| crystal | symmetry | method | result |
|---|---|---|---|
| C₂₂H₂₄O₆S₂ | P1̄ | r²SCAN+rVV10 | second-order elastic constant C45 1.2 GPa; second-order elastic constant C46 0.3 GPa; second-order elastic constant C56 0.8 GPa |
| Fe2 O7 Ta2 | C2/m | r²SCAN+U | ⟨q_Bader⟩(Fe) 1.53 e; ⟨q_Bader⟩(Ta) 2.92 e; ⟨q_Bader⟩(O) -1.27 e |
| V2MoCo | P4/mmm | r2SCAN meta-GGA | interband part of Im ε(ω) at a photon energy of 0.5 eV 61; interband part of Im ε(ω) at a photon energy of 0.75 eV 42; interband part of Im ε(ω) at a photon energy of 1 eV 59; interband part of Im ε(ω) at a photon energy of 1.25 eV 58; interband part of Im ε(ω) at a photon energy of 1.5 eV 45; interband part of Im ε(ω) at a photon energy of 2 eV 39 |
| Dy1 Fe4 Si2 | Pnnm | r2SCAN meta-GGA | second-order elastic constant C44 59.6 GPa; second-order elastic constant C55 117 GPa; second-order elastic constant C66 90.5 GPa |
| As1 Cr1 Na1 O1 | Pmma | r2SCAN meta-GGA | ħω_p 2.27 eV; rms Fermi velocity ⟨v_F²⟩^(1/2) 3.26 ×10⁵ m/s; ρλ 33.6 ×10⁻¹⁶ Ω m²; minimum plasma energy ħω_p 0.92 eV; ω_p,max 3.07 eV; ρλ product along the best axis 20.3 ×10⁻¹⁶ Ω m² |
| Hf5 Ru6 Zr1 | Cmmm | r2SCAN meta-GGA | real permittivity ε′ at 633 nm 7.2; ε_2 at 633 nm 24 |
| Ce2 Na3 S6 Sm1 | C2/m | r2SCAN meta-GGA | formation energy from the elements -2.1 eV/atom |
| Ag2 Sn3 Te4 | C2/m | r²SCAN+rVV10 shifted to the HSE06 gap | long-wavelength index of refraction 5.04; ion-clamped dielectric constant 25.4; refractive index at 589 nm 4.73; long-wavelength Δn 0.940; optical birefringence at 589 nm 0.304; photon energy hν at the 1 per micron onset of direct absorption 0.89 eV |